formula, functional, remark, result
a single Au adatom on Cu(110), transition-state theory on RPBE with r2SCAN+rVV10's prefactor, the same calculation in r2SCAN+rVV10 missed its lab check on barriers, rate per path of hopping in the easiest direction (25 °C) 2.8e+06 s⁻¹; rate per path of hopping in the easiest direction (100 °C) 3.9e+07 s⁻¹; rate per path of hopping in the easiest direction (250 °C) 8.1e+08 s⁻¹; rate per path of hopping in the easiest direction (400 °C) 4.3e+09 s⁻¹
C monomer on Ru(10-10), transition-state theory on RPBE with PBEsol's prefactor, the same calculation in r2SCAN+rVV10 missed its lab check on barriers; the slab's magnetism may be an artefact, rate per path of hopping in the easiest direction (25 °C) 19 s⁻¹; rate per path of hopping in the easiest direction (100 °C) 4100 s⁻¹; rate per path of hopping in the easiest direction (250 °C) 1.8e+06 s⁻¹; rate per path of hopping in the easiest direction (400 °C) 5.5e+07 s⁻¹
"Mn/Ni(111) (single adatom, 1.5% biaxial compression)", transition-state theory on RPBE, "not checked against measurements; only a scale, as the barrier is under 3 kT", rate per path of hopping in the easiest direction (25 °C) 2.4e+11 s⁻¹; rate per path of hopping in the easiest direction (100 °C) 3.5e+11 s⁻¹; rate per path of hopping in the easiest direction (250 °C) 5.6e+11 s⁻¹; rate per path of hopping in the easiest direction (400 °C) 7.2e+11 s⁻¹
"Ni/Ag(111) (single adatom, 3% biaxial compression)", transition-state theory on r2SCAN+rVV10, "not checked against measurements; only a scale, as the barrier is under 3 kT", rate per path of hopping in the easiest direction (25 °C) 2.4e+11 s⁻¹; rate per path of hopping in the easiest direction (100 °C) 3.7e+11 s⁻¹; rate per path of hopping in the easiest direction (250 °C) 5.9e+11 s⁻¹; rate per path of hopping in the easiest direction (400 °C) 7.8e+11 s⁻¹
single adsorbed titanium atom on (110)-oriented molybdenum strained 3% in biaxial tension, transition-state theory on RPBE with r2SCAN+rVV10's prefactor, not checked against measurements, rate per path of hopping in the easiest direction (25 °C) 1.2e+07 s⁻¹; rate per path of hopping in the easiest direction (100 °C) 1.5e+08 s⁻¹; rate per path of hopping in the easiest direction (250 °C) 2.5e+09 s⁻¹; rate per path of hopping in the easiest direction (400 °C) 1.2e+10 s⁻¹
a single Os adatom on bare RuAl(110), transition-state theory on RPBE with rev-vdW-DF2's prefactor, the same calculation in r2SCAN+rVV10 missed its lab check on barriers, rate per path of hopping in the easiest direction (25 °C) 5.2e-05 s⁻¹; rate per path of hopping in the easiest direction (100 °C) 0.11 s⁻¹; rate per path of hopping in the easiest direction (250 °C) 700 s⁻¹; rate per path of hopping in the easiest direction (400 °C) 90000 s⁻¹
Nb monomer on Pd(111), transition-state theory on PBEsol, "the same calculation in r2SCAN+rVV10 missed its lab check on barriers; only a scale, as the barrier is under 3 kT", rate per path of hopping in the easiest direction (250 °C) 3.7e+11 s⁻¹; rate per path of hopping in the easiest direction (400 °C) 6.2e+11 s⁻¹
Re monomer on Co(0001), transition-state theory on RPBE, the same calculation in r2SCAN+rVV10 missed its lab check on barriers, rate per path of hopping in the easiest direction (25 °C) 6.8e+07 s⁻¹; rate per path of hopping in the easiest direction (100 °C) 5.8e+08 s⁻¹; rate per path of hopping in the easiest direction (250 °C) 6.7e+09 s⁻¹; rate per path of hopping in the easiest direction (400 °C) 2.6e+10 s⁻¹
lone ruthenium adatom on a pseudomorphic Cu monolayer film on Pt(111), transition-state theory on r2SCAN+rVV10, "not checked against measurements; the search for paths was incomplete; the adatom is metastable, as it's lower once it enters or rearranges the surface; it's partly embedded in the top layer; functionals disagree on its spin; the added element's arrangement is assumed", rate per path of hopping in the easiest direction (25 °C) 4.6e+09 s⁻¹; rate per path of hopping in the easiest direction (100 °C) 1.8e+10 s⁻¹; rate per path of hopping in the easiest direction (250 °C) 8.2e+10 s⁻¹
"Al adatom on graphene, biaxial tensile strain ε = 3%, single-adatom limit", transition-state theory on r2SCAN+rVV10, "this method missed its lab check on barriers; only a scale, as the barrier is under 3 kT", rate per path of hopping in the easiest direction (250 °C) 2.1e+11 s⁻¹; rate per path of hopping in the easiest direction (400 °C) 3.6e+11 s⁻¹
a single Ga adatom on Al(100), transition-state theory on RPBE with r2SCAN+rVV10's prefactor, the same calculation in r2SCAN+rVV10 missed its lab check on barriers, rate per path of hopping in the easiest direction (25 °C) 2.5e+06 s⁻¹; rate per path of hopping in the easiest direction (100 °C) 4.5e+07 s⁻¹; rate per path of hopping in the easiest direction (250 °C) 1.2e+09 s⁻¹; rate per path of hopping in the easiest direction (400 °C) 7.3e+09 s⁻¹
lone cobalt adatom on a pseudomorphic Rh monolayer film on Ir(111), transition-state theory on RPBE with r2SCAN+rVV10's prefactor, not checked against measurements; the added element's arrangement is assumed, rate per path of hopping in the easiest direction (25 °C) 1.6e+09 s⁻¹; rate per path of hopping in the easiest direction (100 °C) 6.7e+09 s⁻¹; rate per path of hopping in the easiest direction (250 °C) 3.4e+10 s⁻¹; rate per path of hopping in the easiest direction (400 °C) 8.3e+10 s⁻¹
Fe monomer on W(211), transition-state theory on RPBE with PBEsol's prefactor, the same calculation in r2SCAN+rVV10 missed its lab check on barriers, rate per path of hopping in the easiest direction (25 °C) 7000 s⁻¹; rate per path of hopping in the easiest direction (100 °C) 380000 s⁻¹; rate per path of hopping in the easiest direction (250 °C) 3.6e+07 s⁻¹; rate per path of hopping in the easiest direction (400 °C) 4.5e+08 s⁻¹
a single Pb adatom on monolayer 1T-PtS2, transition-state theory on HSE06//r2SCAN+rVV10 with r2SCAN+rVV10's prefactor, the same calculation in r2SCAN+rVV10 missed its lab check on barriers; the program warned about an electronic state; may depend on the cell and k-mesh; assumes that the spin changes freely along the path, rate per path of hopping in the easiest direction (25 °C) 2e+09 s⁻¹; rate per path of hopping in the easiest direction (100 °C) 7.8e+09 s⁻¹; rate per path of hopping in the easiest direction (250 °C) 3.7e+10 s⁻¹
single Pd adatom on TiN(111) with 1 ML of O occupying the sites of the next N layer, transition-state theory on rev-vdW-DF2 with r2SCAN+rVV10's prefactor, "the same calculation in r2SCAN+rVV10 missed its lab check on barriers; an idealized termination; only a scale, as the barrier is under 3 kT", rate per path of hopping in the easiest direction (400 °C) 8.3e+10 s⁻¹
"lone Pt adatom on the H-terminated 4H-SiC(0001) surface, one H per top-layer Si", transition-state theory on PBEsol with r2SCAN+rVV10's prefactor, the same calculation in r2SCAN+rVV10 missed its lab check on barriers; it has partly or wholly broken a bond of the surface, rate per path of hopping in the easiest direction (25 °C) 8.2e+06 s⁻¹; rate per path of hopping in the easiest direction (100 °C) 1e+08 s⁻¹; rate per path of hopping in the easiest direction (250 °C) 1.7e+09 s⁻¹; rate per path of hopping in the easiest direction (400 °C) 8.4e+09 s⁻¹
isolated V adatom on single-layer WSe₂, transition-state theory on PBEsol with r2SCAN+rVV10's prefactor, the same calculation in r2SCAN+rVV10 missed its lab check on barriers; a closer site of lower spin may have been missed, rate per path of hopping in the easiest direction (25 °C) 33 s⁻¹; rate per path of hopping in the easiest direction (100 °C) 6600 s⁻¹; rate per path of hopping in the easiest direction (250 °C) 2.8e+06 s⁻¹; rate per path of hopping in the easiest direction (400 °C) 8.1e+07 s⁻¹